First-principles data

With ωB97X-D3(BJ), we obtain for gaseous AsF2Br⁻ (doublet, anion of: bromodifluoroarsine) a shortest As-F distance (center to ligand) of 1.756 Å, a longest As-F distance (center to ligand) of 1.843 Å, a As-Br distance of 2.770 Å, a smallest Br-As-F angle of 88 degrees, a largest Br-As-F angle of 177 degrees and a F-As-F angle of 89 degrees.